formula & space group & system & functional & remark & result \\
\hline
In$_2$Al$_3$As$_5$ & #5 & under biaxial strain of +2% in the (001) plane, other dimensions fixed & SevenNet-l3i5+D3(BJ) (machine-learned potential) & - & strain energy 8.570 meV/atom; average in-plane stress (tensile positive) 2.638 GPa \\
trizinc tellurate & #146 & with the lattice vectors of Ni$_3$TeO$_6$ & DFT-r2SCAN & - & computed band gap 2.15 eV \\
InAg$_3$O$_2$ & #67 & under 2 GPa pressure & DFT-r2SCAN & - & DOS within ~0.4 eV of E$_F$ 0.132 states/eV per atom \\
lead metastannate & #221 & with the lattice vectors of PbTiO$_3$ & DFT-PBE & - & isotropic shear modulus μ (Hill approximation) 122.9 GPa; Young's modulus (Voigt–Reuss–Hill average) 320.5 GPa; elastic stiffness constant C$_{11}$ 489.3 GPa; elastic stiffness constant C$_{12}$ 163.0 GPa; elastic stiffness constant C$_{44}$ 101.6 GPa \\
FeNiO$_2$ & #123 & biaxially strained by -1.5% in the (001) plane & DFT-PBE & - & net magnetic moment μ 1.50 μ_B/atom \\
SnPbSSe & #160 & - & DFT (LDA) & - & lowest q = 0 optical phonon frequency ν$_{opt}$ (minus sign if imaginary) 26.31 cm⁻¹ \\
BaCuRuAs$_2$ & #119 & uniaxial strain ∥ [001]: +3%, transverse dimensions constant & SevenNet-0 (machine-learned potential) & - & strain energy 3.401 meV/atom; uniaxial stress σ (positive in tension) 1.662 GPa \\
MnNiAs$_2$ & #164 & biaxially strained by -3.6% in the (0001) plane & DFT-PBE & not the ground state & DOS within ~0.2 eV of E$_F$ 0.524 states/eV per atom; average Fermi velocity 4.861 10⁵ m/s; spin polarization P close to the Fermi level -23.44 %; largest local spin magnetic moment μ$_{spin}$ 2.361 Bohr magnetons; average in-plane stress (tensile positive) -5.144 GPa \\
In4Cl3Br & P4/mmm & - & DFT-PBEsol & doubtful & harmonic mean of the directional hole effective masses 0.180 m_e \\
Ti$_2$CoCu & #123 & - & WC & - & DOS within ~0.2 eV of E$_F$ 1.234 states/eV per atom; average Fermi velocity 2.290 10⁵ m/s; spin polarization P close to the Fermi level 5.80 %; largest local spin magnetic moment μ$_{spin}$ 0.639 Bohr magnetons \\
Zn$_4$SSe$_2$Te & #5 & - & PET-OMat-S (machine-learned potential) & - & volume per atom 24.1 Å3/atom \\
InF3 & R-3c & - & optB88-vdW & - & isotropic shear modulus μ (Hill approximation) 22.94 GPa; Young's modulus (Voigt–Reuss–Hill average) 60.28 GPa; elastic stiffness constant C$_{11}$ 79.71 GPa; elastic stiffness constant C$_{12}$ 30.97 GPa; elastic stiffness constant C$_{13}$ 46.38 GPa \\